DFT-HSE06 gives F in an interstitial position complexed with Sc incorporated on the Hf sublattice in monoclinic hafnium oxide (P2₁/c) (remark: Sc_Hf–F_i(0) can rearrange into a lower defect; the host may rearrange around Sc_Hf–F_i(0); Sc_Hf–F_i can rearrange into a lower defect; the host may rearrange around F_i(0); F_i can rearrange into a lower defect) a binding energy (energy released on pairing) for neutral pair from neutral constituents of 0.92 eV.
DFT-HSE06 gives F on O's site next to F on O's site in bixbyite In2O3 (Ia-3) a binding energy (energy released on pairing) for Fermi level at the host's own trapped hole's level of -0.34 eV, a binding energy (energy released on pairing) for EF at midgap of -0.34 eV, a binding energy (energy released on pairing) for EF at the CBM of -0.34 eV and a binding energy (energy released on pairing) for neutral pair from neutral constituents of -0.34 eV.
DFT-HSE06 predicts that Cl on O's site next to N on O's site in alpha-Al2O3 (R-3c) has a binding energy (energy released on pairing) for (Cl_O–N_O)²⁺ formed from Cl_O⁺ + N_O⁺ of 0.14 eV, a binding energy (energy released on pairing) for (Cl_O–N_O)⁺ formed from Cl_O⁺ + N_O⁰ of 0.30 eV and a binding energy (energy released on pairing) for (Cl_O–N_O)⁰ formed from Cl_O⁺ + N_O⁻ of 0.61 eV.
DFT-HSE06 gives an In-site vacancy complexed with antisite Ga on the Zn sublattice in IGZO (P2/m) (chemically ordered alloy) (remark: Ga_Zn–v_In(+2) can rearrange into a lower defect; the host may rearrange around Ga_Zn–v_In(+2); a lower state of Ga_Zn–v_In(+2) may be missing; Ga_Zn–v_In can rearrange into a lower defect; the host may rearrange around v_In(0)) a binding energy (energy released on pairing) for EF at the VBM of 0.57 eV.
DFT-r2SCAN gives F in an interstitial position complexed with P incorporated on the Si sublattice in alpha-quartz silica (remark: P_Si–F_i(0) is lower with its parts further apart; F_i can rearrange into a lower defect) a binding energy (energy released on pairing) for (P_Si–Fᵢ)⁰ formed from P_Si⁺ + Fᵢ⁻ of 1.06 eV.
DFT-HSE06 gives H in an interstitial position complexed with As incorporated on the Ge sublattice in rutile germanium dioxide (P4₂/mnm) a binding energy (energy released on pairing) for (As_Ge–Hᵢ)²⁺ formed from As_Ge⁺ + Hᵢ⁺ of -0.37 eV and a binding energy (energy released on pairing) for (As_Ge–Hᵢ)⁰ formed from As_Ge⁻ + Hᵢ⁺ of 0.86 eV.
DFT-HSE06 predicts that N in an interstitial position complexed with antisite C on the Si sublattice in 4H-silicon carbide (remark: C_Si–N_i(+1) can rearrange into a lower defect; the host may rearrange around C_Si–N_i(+1); C_Si–N_i can rearrange into a lower defect; N_i can rearrange into a lower defect) has a binding energy (energy released on pairing) for (C_Si–Nᵢ)⁺ formed from C_Si⁰ + Nᵢ⁺ of 2.40 eV.
DFT-HSE06 predicts that Ta incorporated on the Zr sublattice complexed with Ge incorporated on the Zr sublattice in monoclinic zirconia (P2₁/c) has a binding energy (energy released on pairing) for Fermi level at the host's own trapped hole's level of -0.07 eV, a binding energy (energy released on pairing) for EF at midgap of 0.20 eV and a binding energy (energy released on pairing) for neutral pair from neutral constituents of 0.92 eV.
DFT-HSE06 gives an O-site vacancy complexed with N incorporated on the O sublattice in zircon-type hafnium silicate a binding energy (energy released on pairing) for EF at midgap of 0.60 eV and a binding energy (energy released on pairing) for neutral pair from neutral constituents of 1.23 eV.
PBE0 predicts that H in an interstitial position complexed with a Ga-site vacancy in beta-gallium oxide (remark: the host may rearrange around v_Ga–H_i(+1); v_Ga–H_i can rearrange into a lower defect; v_Ga can rearrange into a lower defect) has a binding energy (energy released on pairing) for (V_Ga–Hᵢ)⁺ formed from V_Ga⁰ + Hᵢ⁺ of 1.91 eV.
DFT-HSE06 gives As on N's site next to interstitial H in wurtzite GaN (P63mc) a binding energy (energy released on pairing) for (As_N–Hᵢ)⁺ formed from As_N⁰ + Hᵢ⁺ of 0.09 eV and a binding energy (energy released on pairing) for (As_N–Hᵢ)⁻ formed from As_N⁰ + Hᵢ⁻ of 0.41 eV.
DFT-HSE06 predicts that a Si-site vacancy complexed with C incorporated on the Si sublattice in zincblende Si₀.₅Ge₀.₅ (chemically ordered alloy) (remark: C_Si–v_Si(-2) can rearrange into a lower defect; C_Si–v_Si can rearrange into a lower defect; C_Si(0) can rearrange into a lower defect) has a binding energy (energy released on pairing) for EF at the CBM of 0.17 eV.
DFT-HSE06 predicts that As on Ge's site next to C on Ge's site in diamond-cubic Ge (Fd-3m) has a binding energy (energy released on pairing) for EF at the VBM of -0.40 eV, a binding energy (energy released on pairing) for EF at midgap of -0.40 eV, a binding energy (energy released on pairing) for EF at the CBM of 0.14 eV and a binding energy (energy released on pairing) for neutral pair from neutral constituents of -0.03 eV.
DFT-HSE06 predicts that a N interstitial complexed with B incorporated on the Al sublattice in wurtzite aluminum nitride (P6₃mc) has a binding energy (energy released on pairing) for (B_Al–Nᵢ)³⁺ formed from B_Al⁺ + Nᵢ²⁺ of 1.74 eV, a binding energy (energy released on pairing) for (B_Al–Nᵢ)²⁺ formed from B_Al⁺ + Nᵢ⁺ of 1.88 eV, a binding energy (energy released on pairing) for (B_Al–Nᵢ)⁺ formed from B_Al⁰ + Nᵢ⁺ of 1.15 eV, a binding energy (energy released on pairing) for (B_Al–Nᵢ)⁰ formed from B_Al⁰ + Nᵢ⁰ of 1.74 eV and a binding energy (energy released on pairing) for (B_Al–Nᵢ)⁻ formed from B_Al⁰ + Nᵢ⁻ of 1.70 eV.
DFT-HSE06 gives Al on Sc's site next to a vacancy of Sc in cubic Sc2O3 (Ia-3) (remark: the host may rearrange around Al_Sc–v_Sc(+2); the host may rearrange around v_Sc(+2); a lower state of v_Sc(+2) may be missing) a binding energy (energy released on pairing) for (Al_Sc–V_Sc)²⁺ formed from Al_Sc⁰ + V_Sc²⁺ of 0.60 eV.
DFT-HSE06 gives B on Ga's site next to Te on As's site in zinc-blende GaAs (F-43m) a binding energy (energy released on pairing) for EF at the VBM of 0.01 eV, a binding energy (energy released on pairing) for EF at midgap of 0.01 eV, a binding energy (energy released on pairing) for EF at the CBM of 0.01 eV and a binding energy (energy released on pairing) for neutral pair from neutral constituents of 0.01 eV.